Computed values

SrMnP$_2$O$_7$ (P2$_1$/c) by r²SCAN+U → average on-site harmonic force constant for strontium 103 N/m, average on-site harmonic force constant for manganese 151 N/m, average on-site harmonic force constant for phosphorus 1024 N/m, average on-site harmonic force constant for oxygen 352 N/m
CaGa$_2$Se$_2$S$_2$ (Cccm) by r²SCAN → average on-site harmonic force constant for calcium 43 N/m, average on-site harmonic force constant for gallium 176 N/m, average on-site harmonic force constant for selenium 127 N/m, average on-site harmonic force constant for sulfur 127 N/m
ZrTe$_3$ (P2$_1$/m) by r²SCAN+rVV10 → average on-site harmonic force constant for zirconium 152 N/m, average on-site harmonic force constant for tellurium 91 N/m
Na2CoS2 (Ibam) by r²SCAN → average on-site harmonic force constant for sodium 32 N/m, average on-site harmonic force constant for cobalt 133 N/m, average on-site harmonic force constant for sulfur 99 N/m
VS$_3$ (P2$_1$/m) by r²SCAN+rVV10 → average on-site harmonic force constant for vanadium 236 N/m, average on-site harmonic force constant for sulfur 174 N/m
Mg6ZrO8 (Fm-3m) by r²SCAN → average on-site harmonic force constant for magnesium 157 N/m, average on-site harmonic force constant for zirconium 490 N/m, average on-site harmonic force constant for oxygen 190 N/m
Ba$_6$Ga$_5$O (R$\bar{3}$c) by r²SCAN → average on-site harmonic force constant for barium 50 N/m, average on-site harmonic force constant for gallium 60 N/m, average on-site harmonic force constant for oxygen 42 N/m
Cu$_2$MnSnTe$_4$ (I$\bar{4}$2m) by r²SCAN+rVV10 → average on-site harmonic force constant for copper 68 N/m, average on-site harmonic force constant for manganese 90 N/m, average on-site harmonic force constant for tin 140 N/m, average on-site harmonic force constant for tellurium 117 N/m
Hg$_2$CdSeS$_2$ (Cmc2$_1$) by r²SCAN+rVV10 → average on-site harmonic force constant for mercury 68 N/m, average on-site harmonic force constant for cadmium 91 N/m, average on-site harmonic force constant for selenium 114 N/m, average on-site harmonic force constant for sulfur 116 N/m
CHKN$_2$ (P2$_1$2$_1$2$_1$) by r²SCAN+rVV10 → average on-site harmonic force constant for potassium 41 N/m, average on-site harmonic force constant for carbon 901 N/m, average on-site harmonic force constant for nitrogen 565 N/m, average on-site harmonic force constant for hydrogen 231 N/m
HgZn2Te3 (Cc) by r²SCAN+rVV10 → average on-site harmonic force constant for mercury 68 N/m, average on-site harmonic force constant for zinc 84 N/m, average on-site harmonic force constant for tellurium 119 N/m
Ca$_4$Hf$_4$O$_{11}$ (Pm) by r²SCAN → average on-site harmonic force constant for calcium 111 N/m, average on-site harmonic force constant for hafnium 352 N/m, average on-site harmonic force constant for oxygen 181 N/m
Sc$_2$Fe$_3$Si (P6$_3$/mmc) by r²SCAN → average on-site harmonic force constant for scandium 123 N/m, average on-site harmonic force constant for iron 159 N/m, average on-site harmonic force constant for silicon 138 N/m
Tl$_2$CO$_3$ (C2/m) by r²SCAN+rVV10 → average on-site harmonic force constant for thallium 50 N/m, average on-site harmonic force constant for carbon 818 N/m, average on-site harmonic force constant for oxygen 343 N/m
CoNi$_7$ (P$\bar{6}$m2) by r²SCAN → average on-site harmonic force constant for cobalt 149 N/m, average on-site harmonic force constant for nickel 143 N/m
K$_3$ZnH$_5$ (I4/mcm) by r²SCAN → average on-site harmonic force constant for potassium 30 N/m, average on-site harmonic force constant for zinc 173 N/m, average on-site harmonic force constant for hydrogen 52 N/m
CaSn$_2$O$_5$ (Cmcm) by r²SCAN → average on-site harmonic force constant for calcium 191 N/m, average on-site harmonic force constant for tin 390 N/m, average on-site harmonic force constant for oxygen 209 N/m
CaAgSb (Pnma) by r²SCAN → average on-site harmonic force constant for calcium 61 N/m, average on-site harmonic force constant for silver 42 N/m, average on-site harmonic force constant for antimony 98 N/m
Bi$_2$Te$_3$ (R3m) by r²SCAN+rVV10 → average on-site harmonic force constant for bismuth 73 N/m, average on-site harmonic force constant for tellurium 67 N/m
Ga$_4$SnSb$_2$Se (I$\bar{4}$2m) by r²SCAN+rVV10 → average on-site harmonic force constant for gallium 123 N/m, average on-site harmonic force constant for tin 155 N/m, average on-site harmonic force constant for antimony 156 N/m, average on-site harmonic force constant for selenium 104 N/m
Ba$_2$GeTe$_2$S$_2$ (P2$_1$/m) by r²SCAN+rVV10 → average on-site harmonic force constant for barium 60 N/m, average on-site harmonic force constant for germanium 217 N/m, average on-site harmonic force constant for tellurium 73 N/m, average on-site harmonic force constant for sulfur 115 N/m
VCl$_3$ (P$\bar{1}$) by r²SCAN+U+rVV10 → average on-site harmonic force constant for vanadium 204 N/m, average on-site harmonic force constant for chlorine 97 N/m
Cu2GeSeS2 (Imm2) by r²SCAN → average on-site harmonic force constant for copper 66 N/m, average on-site harmonic force constant for germanium 198 N/m, average on-site harmonic force constant for selenium 123 N/m, average on-site harmonic force constant for sulfur 159 N/m
beta-CuAlCl$_4$ by r²SCAN+rVV10 → average on-site harmonic force constant for copper 49 N/m, average on-site harmonic force constant for aluminum 256 N/m, average on-site harmonic force constant for chlorine 104 N/m